First-principles data

## ordered MgTe0.75Se0.25 [Pm-3m]
M06-SX results
theoretical bandgap: 1.30 eV

## BaAg2SiSe2Te2 [Fmm2], Br-for-Se substitution, 1 out of 8
DFT (r2SCAN) results
remark: doubtful
energy of substitution: 0.69 eV

## YPd2Sn [P63/mmc], neutral Sn on the Y site, cell size N_atoms = 32
DFT (r2SCAN) results
average outward displacement of the defect's nearest neighbors: -0.051 Å
displacement d_max of the most displaced host atom: 0.132 Å

## YAlO3 [Pnma], H substituting for O (5-fold site), 8.33% H
DFT-PBEsol results
theoretical widest gap in the density of states around E_F: 4.168 eV
theoretical gap between the highest occupied and lowest unoccupied levels: 0.322 eV